First-principles data

1. non-crystalline SiO2 with 4.1 surface OH groups per square nanometer, MoOCl4 adsorbed on a full inhibitor layer of bis(dimethylamino)dimethylsilane (bound by SiMe2(NMe2)2 + H* → SiC4H12N* + C2H7N; 2.1 per nm²), less one molecule per cell,, lateral cell area 1.45 nm², under 10 Pa of gas: transition-state theory on r2SCAN+rVV10 (remark: not checked against measurements; one patch of a glass that a learned potential made; the adsorbed precursor is ionized, so this holds only at about one per cell; the reference layer relaxed to a lower form; the slab has a lower form; with estimated vibrations) log10 of the equilibrium fractional coverage by the intact molecule, ignoring reactions (400 °C) -7.7
2. a-Si3N4 surface bearing 4.3 NH2 groups and 4.3 NH groups per nm², bis(dimethylamino)dimethylsilane adsorbed, lateral cell area 1.16 nm², under 10 Pa of gas: transition-state theory on ωB97M-V//r2SCAN+rVV10 (remark: not checked against measurements; one patch of a glass that a learned potential made; the slab has a lower form) log10 of the equilibrium fractional coverage by the intact molecule, ignoring reactions (250 °C) -6.7
3. non-crystalline Al2O3 with 7.2 OH nm⁻², on which O-H* + WF6 → O-WF5* + HF has taken place, H2 adsorbed, lateral cell area 1.11 nm², under 10 Pa of gas: transition-state theory on rev-vdW-DF2//r2SCAN+rVV10 (remark: not checked against measurements; one patch of a glass that a learned potential made; the precursor's own reaction is doubtful; the slab has a lower form) log10 of the equilibrium fractional coverage by the intact molecule, ignoring reactions (250 °C) -8.4
4. bare Cu(111), tetrakis(dimethylamido)hafnium adsorbed on a full inhibitor layer of thiophene (bound by thiophene → C4H3S* + ½ H2; 4.7 per nm²), 1.48 nm² cell, gas at 10 Pa: transition-state theory on rev-vdW-DF2//r2SCAN+rVV10 (remark: not checked against measurements; with estimated vibrations) log10 of the equilibrium fractional coverage by the intact molecule, ignoring reactions (250 °C) -11.6
5. W (110), bare, imidazole adsorbed, lateral cell area 1.13 nm², under 10 Pa of gas: transition-state theory on optB88-vdW//r2SCAN+rVV10 (remark: not checked against measurements) log10 of the equilibrium fractional coverage by the intact molecule, ignoring reactions (250 °C) 0.0
6. TiN(100) (clean surface), MoO2Cl2 adsorbed on a full inhibitor layer of butyltrihydroxysilane (bound by Si(nBu)(OH)3 → SiC4H11O3* + ½ H2; 5.6 per nm²), less one molecule per cell,, lateral cell area 1.78 nm², under 10 Pa of gas: transition-state theory on optB88-vdW//r2SCAN+rVV10 (remark: not checked against measurements; it binds more strongly between the inhibitors; with estimated vibrations) log10 of the equilibrium fractional coverage by the intact molecule, ignoring reactions (400 °C) -7.7